Simulation summary

Formula, System, Theory, Remark, ¹⁷O quadrupolar coupling constant C_Q [MHz], Asymmetry parameter η of the electric field gradient tensor
amorphous InGaZnO₄ with a low mass density of 5.24 g cm⁻³, "O atom (of a hydroxyl; neighbours Zn at 2.08 Å (which has 4 O), In at 2.21 Å (6 O), In at 2.47 Å (6 O); H at 0.976 Å; 0.98 Å from the defect) at an O vacancy holding two H (charge +2; as one H on metal and a hydroxyl; the missing O was bonded to 1 In, 1 Ga and 1 Zn; nearest metals Ga at 1.6 Å, Zn at 2.0 Å, Zn at 3.0 Å, In at 3.0 Å and In at 3.6 Å)", HSE06 on r²SCAN geometries, such values missed their lab check; a learned potential made the glass, -5.38, 0.75